{"formula": "a-InGaZnO4 model prepared by cooling at 270 K/ps", "case": "O atom (bonded to 2 In and 1 Zn; 2.56 Å from the defect) at interstitial H (charge -1; as a hydroxyl; nearest metals In at 2.5 Å, In at 2.5 Å, In at 2.8 Å, Zn at 2.8 Å and In at 3.0 Å)", "xc": "HSE06 on r2SCAN geometries", "remark": "such values missed their lab check; a learned potential made the glass; metals trap two of the electrons, and in HSE06 such forms are almost never as stable as charge +1", "¹⁷O quadrupole coupling C_Q (eQV_zz/h) [MHz]": -4.94}